Calculated properties

BaSe(100) [Fm3̄m]/Ga₂AsP(100) [P4̄m2] [zincblende (110)] heterojunction, lattice match 3; r²SCAN+rVV10 with HSE06 band edges; band offset VBM(BaSe) − VBM(Ga₂AsP): -0.865 eV; band offset CBM(BaSe) − CBM(Ga₂AsP): 0.0428 eV
LaCu₂(101̄1) [P6/mmm] contact on NaBr(100) [Fm3̄m]; r²SCAN+rVV10 with HSE06 band edges (remark: this method failed a lab check: a barrier's change between two metals on one substrate); Schottky barrier height for electrons: 0.933 eV; Schottky barrier height for holes: 4.40 eV